| Crystal | Symmetry | Case | Method | Remark | Result |
|---|---|---|---|---|---|
| CdZn₃S₄ | P3m1 | +1.5% biaxial strain in (101̄0), no Poisson relaxation | GGA-PBE | - | static dielectric constant 10 |
| TmCoS₃ | Pnma | - | GGA-PBE | - | formation energy -1.5 eV per atom |
| HfZrNb₂O₈ | Pm | - | PBE+U | doubtful | density of states within about 0.4 eV of the Fermi level 0.447 states/eV per atom |
| MgZnSe₂ | R3m | - | PBE+D4 | - | electron effective mass 0.12 electron masses |